With r²SCAN+rVV10, we obtain for I$_{2}$NpO$_{8}$ (P2$_{1}$/c) a density of states effective mass for electrons of 11 m_e, a 300 K effective density of conduction-band states N$_{C}$ of 9.1e+20 cm^-3, a separation between the lowest conduction band and the next one of the same spin of 0.00 eV, an absolute energy difference between the majority- and minority-spin conduction band edges of 0.52 eV, a valence-band density-of-states effective mass of 30 m_e and an effective valence band density of states (300 K) of 4.2e+21 cm^-3.
Calculations on HP-Bi$_{2}$O$_{3}$ with r²SCAN yield a density of states effective mass for electrons of 0.34 m_e, a 300 K effective density of conduction-band states N$_{C}$ of 4.9e+18 cm^-3, an energy difference between the first and second conduction bands of 0.32 eV, a m$_{h}$* of 1.9 m_e, a valence-band density-of-states effective mass of 2.7 m_e and an effective valence band density of states (300 K) of 1.1e+20 cm^-3.